the reaction CH3NH* → CH3N* + H* on Al/Rh-terminated RhAl(110) / r²SCAN+rVV10//rev-vdW-DF2 (remark: not checked against measurements) / ΔE of reaction with adsorbates at infinite separation: -0.26 eV
TiN [Fm-3m], free-standing 0.79 nm diameter [111] nanowire, 38 atoms per repeat, as Ti19N19 / RPBE on rescaled r²SCAN geometries / highest atom-resolved magnetic moment: 0.37 μ_B / lowest site magnetic moment (largest moment taken as positive): -0.02 μ_B / net total of the atom-resolved magnetic moments (38-atom cell): 4.07 μ_B
solid Ru(C5H4F)2 (C5H4F has SMILES Fc1cc[cH-]c1), molecular crystal, sp. gr. P21/c, Z(primitive) = 4, assumed isotypic with the Fe analogue / rev-vdW-DF2 (remark: this method missed its lab check on differences between like compounds; this functional's sublimation energies depend on the pseudopotentials) / E_sub (no ZPE or thermal corrections): 97.4 kJ/mol / solid-to-gas enthalpy change at 298 K: 91.6 kJ/mol / E(unrelaxed isolated molecule) − E(crystal per molecule): 100.4 kJ/mol / energy change upon gas-phase geometry optimization of a molecule extracted from the crystal: -3.0 kJ/mol
Cu2O(100) with 5.6 bridging OH per nm² (a model of copper's native oxide), carrying the product of RuCp2 → C10H9Ru* + H* (by C-H scission, and then H2O leaves to the gas, taking the surface's OH with it), H2 adsorbed, A = 1.43 nm², P = 10 Pa / transition-state theory on rev-vdW-DF2//r²SCAN+rVV10 (remark: not checked against measurements; the precursor's own reaction is doubtful) / log10 of the equilibrium site occupancy (fraction of sites) by the intact molecule at 250 °C, neglecting reactions: -7.4
hydroxylated α-cristobalite SiO2(101) with 4.9 single silanols per nm², etch step (*O)3SiF + HCl(g) → (*O)2SiClF + *OH (HCl breaking the Si-O back bond), lateral cell area of 1.63 nm² / ωB97M-V//r²SCAN+rVV10 (remark: not checked against measurements) / adsorption energy E_ads prior to reaction, with negative values for exothermic adsorption: -0.43 eV / E(product) − E(separated reactants): 0.79 eV / product energy relative to the isolated reactants, at the most favourable site found: 0.10 eV
monoclinic HfO2(-111) hydroxylated to 2.3 bridged and 2.3 terminal OH groups/nm², C atom (bonded to N and 2 C; C-N 1.36 Å, C-C 1.40 to 1.41 Å) of intact adsorbed benzotriazole, adsorbed at an areal density of 0.76/nm² / HSE06 ΔSCF on r²SCAN+rVV10 geometries (remark: not checked against measurements) / core-level C 1s binding-energy shift (relative to C bonded to N and 2 C in gaseous benzotriazole, 1.38, 1.40 and 1.41 Å from its heavy neighbours): -0.19 eV
the gas-phase protolysis RhCp(CO)2 + N2H4 → Rh(NH2NH)(CO)2 + CpH / PBE0-D3(BJ)//ωB97X-D3(BJ) (remark: the same calculation in ωB97M-V missed its lab check on transition metals' reaction enthalpies) / ΔrH(298 K): 89.3 kJ/mol
amorphous organosilicate dielectric (SiCOH) with a CH2 bridge fraction of 0.25 (model composition Si32C16O48H32), reaction Si-O + NH3 → Si-NH2 + H-O of one molecule with one Si-O bond, a single typical 1.62 Å bond between the attacked Si (bound to 4 O) and the leaving O (bound to 2 Si, bond angle 136°) / transition-state theory on r²SCAN+rVV10 (remark: not checked against measurements; the glass is a bond-switching model; may be several orders of magnitude too high; no tunnelling or back reaction) / log10 of the rate constant in s⁻¹ from the pre-reaction complex at 25 °C: -23.0 / base-10 logarithm of the per-bond reaction rate in s⁻¹ under equilibrium with the gas phase (p = 1 bar, T = 25 °C): -29.2
SiO2-covered Si(110) (model #2), Si atom (bonded to 1 H at 1.49 Å and 3 Si at 2.28 to 2.34 Å; 2.1 Å into the Si from the interface) in a stack / HSE06 ΔSCF (remark: atoms' shifts narrowly missed their lab check; one small model of the interface; the frozen core made Si's shifts 12% too large in test molecules) / Si 2p core-level shift with respect to the mean binding energy in the silicon interior: -0.06 eV
gas-phase ligand exchange between SiH2Cl2 and AlI3 to form SiH2ClI and AlClI2 / transition-state theory with Eckart tunneling on ωB97M-V//ωB97X-D3(BJ) (remark: not checked against measurements) / log₁₀[k∞(100 °C)/(cm³ molec⁻¹ s⁻¹)]: -21.3 / log₁₀[k∞(200 °C)/(cm³ molec⁻¹ s⁻¹)]: -20.0 / log₁₀[k∞(300 °C)/(cm³ molec⁻¹ s⁻¹)]: -19.1 / log₁₀[k∞(400 °C)/(cm³ molec⁻¹ s⁻¹)]: -18.4
stepped silicon (001)-(2×1) surface, rebonded SB edge structure, all other surface sites capped by H, reaction AsH2C(CH3)3(g) → AsHC(CH3)3* + H* (dissociative adsorption) at the two atoms of the upper terrace's last dimer (bare Si and bare Si), 4.73 nm² slab cell / r²SCAN+rVV10 (remark: this method missed its lab check on barriers) / activation energy from the adsorbed state: 0.47 eV / ΔETS with reactants at infinite separation as reference: -0.71 eV / reverse barrier: 1.89 eV
Ru [P63/mmc, #194], Al on Ru's site at the I1 stacking fault on (0001) / DFT (r2SCAN) (remark: not checked against measurements; the reference site may not be converged) / segregation energy at the site closest to the fault plane (negative = bound): -0.253 eV